Crystal, Space group, System, Method, Remark, Atomic volume [Å³/atom]
Cd5Hg2STe6, Cm, -2.4% biaxial strain in the (001) plane, DFT (r2SCAN), -, 33
Ba5 Mg1, C2/m, -, DFT-PBEsol, -, 51
CdZn7O8, P3m1, -1% biaxial strain in the (11-20) plane, hybrid DFT (HSE06), -, 12
As2 Cd2 Sr1, P3̄m1, under uniaxial strain of +0.8% in the [0001] direction, DFT (LDA), -, 24
Pd3In, Pm-3m, -, MS2, -, 16
Cd1 F6 Mg1 Rb2, Fm3̄m, -2% (001) biaxial strain, SevenNet-l3i5+D3(BJ) (machine-learned potential), -, 15
Ni2 Ti1, Immm, -, MEAM (force field), doubtful: it relaxed to a cell whose proportions differ from the given one's by over 8%, 13
Cu4 In3 Ni4 Pd1, P3m1, 6 GPa, r²SCAN+rVV10, -, 13